| Crystal | Space group | System | Method | Remark | Result |
|---|---|---|---|---|---|
| zinc-blende GaAs | F-43m | Si on Ga's site next to a vacancy of As, charge +1, spin 1/2, about Cs symmetry, nucleus: As with 1 Si at 2.39 Å and 3 Ga at 2.48 to 2.49 Å, 2.39 Å from the atom with the most spin, mean of 2 alike | HSE06 | this charge is never the stable one; the isotropic part lacks core polarization; in a test radical the isotropic part was over 25% off the all-electron value | ⁷⁵As isotropic hyperfine coupling constant a_iso 39.7 MHz; axial component T of the As-75 hyperfine tensor (A∥ = a_iso + 2T) 19.4 MHz |
| β-Ga2O3 | C2/m | N on O's site next to Zr on Ga's site, in its lowest form at each charge | HSE06 | the pair may not be bound; the supercell may bias an open shell's anisotropy; not checked against measurements | dE_f/dε_∥ ((001) biaxial strain, tension positive, charge state +1, EF = E_VBM) -221 meV/%; slope of defect formation energy vs. tensile strain, uniaxial stress along [100], charge +1, Fermi level at the valence band edge -56 meV/% |
| monoclinic ZrO2 | - | defect pair of a Ge-for-Zr substitution and a Ge-for-Zr substitution (GeZr–GeZr), charge +1, spin 1/2, about Ci symmetry, nucleus: Zr with 7 O at 2.02 to 2.72 Å, 2.72 Å from the atom with the most spin, mean of 2 alike | HSE06 | the isotropic part lacks core polarization | ⁹¹Zr anisotropic hyperfine coupling constant b (A∥ = a + 2b) -0.21 MHz |
| β-Si3N4(10-10) with 4.5 NH2 and 4.5 NH per nm² | - | etch step (*N)3SiF + HF(g) + NH3(g) → (*N)2SiF2 + *NH + NH3(g) (HF breaking the Si-N back bond, with NH3 as the proton's relay), 1.32 nm² cell | r2SCAN+rVV10 | - | E_HOMO (slab, before reaction, vs. vacuum) -5.01 eV; vacuum-aligned LUMO level of the starting slab -0.74 eV; slab HOMO energy vs. vacuum after reaction, with any gas-phase product removed -4.94 eV; E_LUMO − E_vac of the slab (after the step, any gaseous product desorbed) -0.76 eV |